orthorhombic MgAl₂Ge₂O₈ (Cmce); r²SCAN; volumetric mass density: 4.54 g/cm³; energy above the lowest-energy combination of other phases: 40 meV/atom; energy of cohesion: 5.59 eV atom⁻¹
KBaN (F-43m); r²SCAN; volumetric mass density: 4.32 g/cm³; energy above the lowest-energy combination of other phases: 350 meV/atom; energy of cohesion: 2.63 eV atom⁻¹
tetragonal NaAl₅Ge (I4/mmm); r²SCAN+rVV10; volumetric mass density: 3.05 g/cm³; energy above the lowest-energy combination of other phases: 49 meV/atom; energy of cohesion: 3.48 eV atom⁻¹; DOS at E_F: 0.33 per eV per atom
tetragonal LiNi₂Al₅ (I4/mmm); r²SCAN; volumetric mass density: 3.87 g/cm³; energy of cohesion: 3.95 eV atom⁻¹; DOS at E_F: 0.409 per eV per atom
Mo2B7 (P-3m1); r²SCAN; volumetric mass density: 5.85 g/cm³; energy above the lowest-energy combination of other phases: 22 meV/atom; energy of cohesion: 6.34 eV atom⁻¹; DOS at E_F: 0.10 per eV per atom
monoclinic ordered BiI₂.₅Cl₀.₅ (Cm); r²SCAN+rVV10; volumetric mass density: 5.40 g/cm³; energy of cohesion: 2.30 eV atom⁻¹
KTa3S6 (R32); r²SCAN+rVV10; volumetric mass density: 5.48 g/cm³; energy above the lowest-energy combination of other phases: -18 meV/atom; energy of cohesion: 5.81 eV atom⁻¹; DOS at E_F: 0.42 per eV per atom
tetragonal BaPb₄Se₅ (I4/m); r²SCAN+rVV10; volumetric mass density: 7.42 g/cm³; energy above the lowest-energy combination of other phases: 11 meV/atom; energy of cohesion: 3.80 eV atom⁻¹
tetragonal ordered Ga₀.₅Al₀.₅ (I4/mmm); r²SCAN; volumetric mass density: 4.68 g/cm³; DOS at E_F: 0.326 per eV per atom
cubic LiYZn₂ (Fm-3m); PBEsol; volumetric mass density: 5.14 g/cm³; DOS at E_F: 0.48 per eV per atom
orthorhombic Cs₂LiVO₄ (Pmn2₁); r²SCAN+rVV10; volumetric mass density: 4.47 g/cm³; energy above the lowest-energy combination of other phases: 32 meV/atom; energy of cohesion: 4.90 eV atom⁻¹
D022 HfAl₃; r²SCAN; volumetric mass density: 6.33 g/cm³; energy above the lowest-energy combination of other phases: 14 meV/atom; energy of cohesion: 4.71 eV atom⁻¹; DOS at E_F: 0.29 per eV per atom
tetragonal KLaS₄ (P4/nbm); r²SCAN; volumetric mass density: 3.35 g/cm³; energy above the lowest-energy combination of other phases: 16 meV/atom; energy of cohesion: 4.23 eV atom⁻¹
rhombohedral TiMoC₂ (R-3m); r²SCAN; volumetric mass density: 6.85 g/cm³; energy of cohesion: 6.91 eV atom⁻¹; DOS at E_F: 0.313 per eV per atom
monoclinic In₂ZrS₄Cl₂ (C2/m); r²SCAN+rVV10; volumetric mass density: 4.02 g/cm³; energy above the lowest-energy combination of other phases: 75 meV/atom; energy of cohesion: 4.17 eV atom⁻¹
SrHfO3 (Pnma); r²SCAN; volumetric mass density: 7.64 g/cm³; energy above the lowest-energy combination of other phases: -49 meV/atom; energy of cohesion: 6.99 eV atom⁻¹; vs experiment: density = 7.6 g/cm³ (orthorhombic perovskite)